DFT (r2SCAN) gives Hf6IrN (P-1) a resistivity times mean free path along worst axis of 40.8 ×10⁻¹⁶ Ω m².
r2SCAN+rVV10 gives Bi2Sn5S8 (P-3m1) an interband ε2 (0.5 eV) of 5.7, an interband ε2 (0.75 eV) of 8.5, an interband ε2 (1 eV) of 10, an interband ε2 (1.25 eV) of 12, an interband ε2 (1.5 eV) of 15 and an interband ε2 (2 eV) of 21.
DFT (r2SCAN) gives AmO₆Sr₂V (Fm3̄m, no. 225) a plasma frequency of 1.19 eV, a rms Fermi velocity of 1.96 ×10⁵ m/s, a resistivity times mean free path of 70.3 ×10⁻¹⁶ Ω m² and a spin polarisation of current of 100 %.
DFT (r2SCAN) predicts that Au$_{4}$Pd$_{7}$Hf (P$\bar{1}$) has a mean Bader basin volume (Hf) of 12.3 Å³, a mean Bader basin volume (Pd) of 15.8 Å³ and a mean Bader basin volume (Au) of 17.6 Å³.
r2SCAN+rVV10 gives monoclinic H$_{6}$TeO$_{6}$ a nearest neighbours (H–O) of 0.99 Å and a nearest neighbours (Te–O) of 1.92 Å.
r2SCAN+rVV10 gives PuAc$_{2}$Rb$_{3}$Te$_{6}$ (C2/m) a mean Bader basin volume (Rb) of 30.4 Å³, a mean Bader basin volume (Ac) of 27.8 Å³, a mean Bader basin volume (Pu) of 24.1 Å³ and a mean Bader basin volume (Te) of 54.5 Å³.
DFT (r2SCAN) gives Sn$_{2}$GaNi$_{9}$ (P4/mmm) a magnetic moment of 0.00 μB/atom.
r2SCAN+SOC gives Ga$_{2}$Cs$_{3}$F$_{9}$ (P6$_{3}$/mmc) a valence spin splitting of 0.00 meV, a valence spin splitting coefficient α of 0.00 eV Å, a conduction spin splitting of 0.00 meV and a conduction spin splitting coefficient α of 0.00 eV Å.